crystal & case & theory & remark & ε$_{vert}$(-2→-1) − E$_{VBM}$(Si$_{0.75}$Ge$_{0.25}$) [eV] & mass-weighted displacement ΔQ between charge states -1 and -2 [amu^½ Å] \\
\hline
single germanium vacancy near the boundary between SiO$_{2}$ and (110) Si$_{0.75}$Ge$_{0.25}$ pseudomorphically strained to silicon & 4.6 Å into the Si0.75Ge0.25 from interface 2, at a site bonded to 4 Si & HSE & one site in one model; one charge is only metastable; a nearby site is lower; a lower state of another sort isn't counted; includes a wider rearrangement of the stack; the carrier is trapped on other atoms nearby; its rebonding leaves an atom further out short of a bond; this method missed its lab check; includes rebonding & 0.56 & 21.2 \\